* Zr2FeIr [Fm-3m]: DFT-r2SCAN computed energy band gap 0.00 eV
* RbNaCuF6 [Ima2]: DFT-r2SCAN Cu-3d N(E_F) per eV per Cu atom 0.48, F-2p N(E_F) per eV per F atom 0.89
* C12H15Cl2NO2S [Cc]: r²SCAN+rVV10 cell volume per atom 10.2 Å^3/atom
* Ba5Ga6 [Cmmm]: DFT-r2SCAN cell volume per atom 33.9 Å^3/atom
* LiHF [Fmmm]: r²SCAN+rVV10 heat of formation -2.08 eV per atom
* Mg2CdSnCl8 [P2/m]: r²SCAN+rVV10 computed energy band gap 3.13 eV
* C9H6O8Pb2 [P-1]: r²SCAN+rVV10 energy separation ΔE to the next valence band 0.00 eV
* Ba4La2Cu6O13 [Fmmm]: DFT-HSE06 largest absolute integrated magnetization in any Cu atomic sphere 0.68 Bohr magnetons